First-principles data

r2SCAN meta-GGA run on RbGdHf2O6 (space group Cmc21, No. 36) finished: E_f = -3.47 eV/atom
r2SCAN+rVV10 run on InGaTe2 (space group I-42d, No. 122) finished: E_f = -0.26 eV/atom
r2SCAN+rVV10 run on oxygen monofluoride (space group C2/c, No. 15) finished: E_f = -0.13 eV/atom
r2SCAN meta-GGA run on Zn5Ga6O14 (space group P-1, No. 2) finished: E_f = -1.88 eV/atom
HSE06 hybrid DFT run on Ta2O3Cl3 (space group Pmmm) finished: E_f = -2.25 eV/atom
r2SCAN meta-GGA run on beta-strontium bromide (space group Fm-3m, No. 225) finished: E_f = -2.41 eV/atom; vs measured: SrBr2 (P4/n): formation enthalpy = -717.97 kJ/mol, or -2.4804 eV/atom (298 K)
HSE06 hybrid DFT run on BaY4Ge3Si2O17 (space group P21/m, No. 11) finished: E_f = -2.92 eV/atom
HSE06 hybrid DFT run on GdB3O6 (space group P-1) finished: E_f = -2.81 eV/atom
r2SCAN+U run on NaCa2Ni2V2O8(AsO4) (space group P21/c) finished: E_f = -2.31 eV/atom
r2SCAN meta-GGA run on scheelite-type lead(II) tungstate finished: E_f = -2.08 eV/atom; vs measured: formation enthalpy = -1121 kJ/mol (tetragonal)
r2SCAN meta-GGA run on ScHf2ZrC4 (space group R-3m, No. 166) finished: E_f = -0.89 eV/atom
r2SCAN meta-GGA run on CuAl4BSe8 (space group F-43m) finished: E_f = -0.64 eV/atom
r2SCANh run on alpha-BiB3O6 (space group C2) finished: E_f = -2.31 eV/atom
r2SCAN meta-GGA run on BaCu3AuTe2 (space group P21/m, No. 11) finished: E_f = -0.56 eV/atom
r2SCAN meta-GGA run on Rb2K3TlCd2Ga2Se8 (space group P21, No. 4) finished: E_f = -1.09 eV/atom
HSE06 hybrid DFT run on MgZnS2 (space group Pmn21, No. 31) finished: E_f = -1.26 eV/atom
HSE06 hybrid DFT run on Na2MgNb4O8 (space group P2/m) finished: E_f = -2.45 eV/atom
r2SCAN meta-GGA run on SrOs3RhB4 (space group Pc, No. 7) finished: E_f = -0.35 eV/atom
r2SCAN+rVV10 run on CaHgO2 (space group C2/m, No. 12) finished: E_f = -1.96 eV/atom
r2SCAN meta-GGA run on Cs2Au5In8 (space group P3m1, No. 156) finished: E_f = -0.30 eV/atom
r2SCAN meta-GGA run on In2Al2Bi3As (space group Cmm2, No. 35) finished: E_f = -0.12 eV/atom
r2SCAN meta-GGA run on Zr5Sn3S (space group P63/mcm, No. 193) finished: E_f = -0.98 eV/atom
r2SCAN meta-GGA run on Ga4OSe4 (space group R-3m) finished: E_f = -0.90 eV/atom
r2SCAN meta-GGA run on Na5Ba2Te2 (space group P4/nmm, No. 129) finished: E_f = -0.88 eV/atom